First-principles data

gas-phase dissociative ionization e⁻ + MoMeCl3 → MoCl3⁺ + CH3 + 2 e⁻; r²SCAN-D4//ωB97X-D3(BJ) (remark: not checked against measurements); thermochemical threshold at 0 K: 11.07 eV
w-aluminum nitride, substitutional Ce on the Al site, q = +1, n_def = 1 × 10²⁰ cm⁻³, no scattering by free carriers; HSE06 (partly with r²SCAN force constants) + T-matrix and Boltzmann transport (remark: the same calculation in r2SCAN missed its lab check on dopants that give free carriers; the defect's scattering is probably a little low); mean defect-induced phonon scattering rate at 2 THz: 18 ns⁻¹; mean defect-induced phonon scattering rate at 3 THz: 730 ns⁻¹; mean defect-induced phonon scattering rate at 4 THz: 110 ns⁻¹; mean defect-induced phonon scattering rate at 6 THz: 78 ns⁻¹; mean defect-induced phonon scattering rate at 8 THz: 110 ns⁻¹; mean defect-induced phonon scattering rate at 12 THz: 93 ns⁻¹
the reaction star-C4* → CCC* + C* on Si-terminated Mo3Si(110), star-C4: three bare carbon atoms around a fourth; rev-vdW-DF2 (remark: this method missed its lab check; the surface itself rearranges); activation energy from the adsorbed reactant: 0.30 eV
Gd-doped wurtzite AlN with Gd on 33.3% of cation sites, (0001) film, biaxial strain ε = 0%, one quasi-random cation arrangement in an Al32Gd16N48 cell; DFT-r2SCAN (remark: not checked against measurements); c-axis longitudinal speed of sound under open-circuit conditions: 6.92 km/s
F2 adsorbed on bare C54-TiSi2(001), coverage 0.64 per nm², reacted: split into 2 × F (on Ti), 1 F-F bond opened; r²SCAN+rVV10 (remark: the thin slab distorts; the surface is metastable, as it has a lower form); Σq_Bader over the original adsorbate atoms: -1.36 e; work function shift upon adsorption: 0.54 eV
cubic cobalt aluminide (space group Pm-3m), suspended (110)-oriented film, 1.2 nm in thickness,, 6 atomic layers thick, top surface covered by an ordered nitrogen overlayer at 8.9 atoms nm⁻², T = 300 K, current ∥ [001], from atomic-sphere projections; DFT-PBEsol (remark: the adsorbed layer is unstable against desorbing as molecules); relative contribution of atomic layer 6 from the top (aluminum and cobalt) to the ballistic conductance: 25.1 %
amorphous Si3N4 with 4.3 NH2 and 4.3 NH per nm², trichloro(cyclopentadienyl)hafnium adsorbed on a full inhibitor layer of acetylacetone (enol) (bound by Hacac + NH2* → C5H7O2* + NH3; 3.4 per nm²), 1.16 nm² cell, gas at 10 Pa; transition-state theory on optB88-vdW//r²SCAN+rVV10 (remark: not checked against measurements; one patch of a glass that a learned potential made; the slab has a lower form; with estimated vibrations); log10 θ_mol,eq (fractional, non-reactive) at 250 °C: -5.1
electron-induced heterolytic cleavage PbI3 → PbI2⁺ + I⁻ with isomerization of the cation in the gas phase; CCSD(T)//ωB97X-D3(BJ) (remark: not checked against measurements); thermochemical threshold at 0 K: 6.18 eV
bare TiN(100) surface relative to an amorphous Si3N4 surface with NH2 and NH densities of 4.3 and 4.3 nm⁻², initial uptake of bis(ethylcyclopentadienyl)ruthenium after the inhibitor 3-hexyne (100 Pa; a layer with a one-molecule gap in each cell wherever it stays), precursor pressure at the surface 10 Pa; transition-state theory on r²SCAN+rVV10 (no better than guessing on published processes) (remark: this method missed its lab check on sticking probabilities; first steps on ideal surfaces, not a film's selectivity; one patch of a glass that a learned potential made; the slab has a lower form; this approach missed its lab check on selectivity; uptake on Si3N4 is rough; uptake on TiN(100) is rough); log10 of the uptake rate ratio, TiN(100) versus Si3N4, 150 °C: 10.9; log10 of the uptake rate ratio, TiN(100) versus Si3N4, 250 °C: 8.9; log10 of the uptake rate ratio, TiN(100) versus Si3N4, 350 °C: 7.6
amorphous indium gallium oxide with an atomic In:Ga ratio of 1:5, H atom (neighbours Ga at 1.58 Å (which has 2 O); nearest O at 2.60 and 2.69 Å) at an O vacancy holding one H (charge 0; as H on metal; the missing O was bonded to 3 Ga; nearest metals Ga at 1.8 Å, Ga at 2.1 Å, Ga at 2.3 Å, Ga at 3.2 Å and Ga at 3.3 Å); HSE06 on r²SCAN geometries (remark: not checked against measurements; a learned potential made the glass; it may ionize in a larger cell; this form is never the stable one in HSE06); ¹H isotropic hyperfine coupling constant: 75.9 MHz; principal value of A(¹H) with the smallest magnitude: 73.3 MHz; ¹H HFCC (intermediate-magnitude principal component): 74.4 MHz; principal ¹H hyperfine coupling constant of greatest magnitude: 80.0 MHz
Ti vacancy in a stack of monoclinic HfO2(010) between TiN(001) electrodes, electrode side of interface 1, 4.2 Å from the interface, 6 N neighbours, 9.4×10¹³ /cm²; DFT-r2SCAN (remark: one site in one model; only its sign was checked against measurements); Δφ_bn (positive if EWF rises): -0.01 eV
dissociation of cyclo[C(CH3)(SiH3)CHCHCHCH]* into cyclo[C(CH3)(SiH2)CHCHCHCH]* and H* on the Si-terminated PtSi(011) surface (axes b < a < c); harmonic transition-state theory on rev-vdW-DF2 (remark: this method missed its lab check on barriers; the barrier may be too low, as DFT didn't follow the whole path); log10 of the forward rate constant in s⁻¹ at 200 °C: 9.2; log10 of the forward rate constant in s⁻¹ at 300 °C: 9.7; log10 of the forward rate constant in s⁻¹ at 400 °C: 10.0; log10 k_b (s⁻¹ per site, unit coverages) at 300 °C: -0.1; log10 of the reactive sticking probability at 300 °C: 0.0
amorphous InGaZnO4, O atom (bonded to 1 In, 1 Ga and 1 Zn; 3.21 Å from the defect) at an O vacancy holding two H (charge 0; as two H on metals; the missing O was bonded to 2 In and 1 Zn; nearest metals In at 2.0 Å, In at 2.4 Å, Zn at 3.2 Å, Ga at 3.3 Å and Ga at 3.6 Å); DFT-r2SCAN (remark: such values missed their lab check; a learned potential made the glass); electric quadrupole coupling constant C_Q of the O-17 nucleus: 5.39 MHz; η (EFG): 0.71
hydroxylated (0001) surface of α-Al2O3 with a bridging OH density of 15.3 nm⁻², O atom (in C12H27HfO3; bonded to C and Hf; accepting an H bond from O; O-C 1.42 Å, O-Hf 2.00 Å; one of 2 alike) of the adsorbed product of the step O-H* + Hf(OtBu)4 → O-Hf(OtBu)3* + tBuOH, 0.73 nm⁻² coverage; HSE06 ΔSCF on r²SCAN+rVV10 geometries (remark: its lab check passed, but had no case like this; the product may have lower forms); O 1s core-electron binding energy (CEBE) from the adsorbate-free substrate's vacuum level on a scale anchored to one measured line: 534.72 eV; ΔBE(O 1s) vs. the substrate peak: 0.57 eV
thermal atomic layer deposition of Ru on Ru(0001) using CpRu(CO)2Et and HCOOH, doses: 10 Pa for 2 s then 100 Pa for 10 s, with 5 s purges; a mean-field microkinetic model on rev-vdW-DF2 (worse than guessing on published processes) (remark: this model missed its lab check; the model has no sink for the precursor's carbon, so any that stays limits growth; rests on which adsorbates are assumed to crowd each other; the precursor may go on decomposing, so the real window may end far lower; the film may be impure); lower limit of the ALD temperature window (scanned from 50 to 400 °C): 400 °C
Ge(111) surface with Cl termination, reaction SiH4(g) + Cl* → H* + SiH3Cl(g) (exchange with a surface group; the two bonds swap partners) at a surface Ge atom, A = 1.25 nm² per surface cell; HSE06-D3(BJ)//r²SCAN+rVV10 with a ωB97M-V cluster correction (remark: not checked against measurements); activation barrier relative to the adsorbed state: 1.97 eV; ΔE‡ measured from the infinitely separated reactants: 1.81 eV; energy barrier of the reverse surface reaction, from adsorbed products: 2.34 eV; overall energy barrier including desorption (largest rise from any state to a later one): 1.97 eV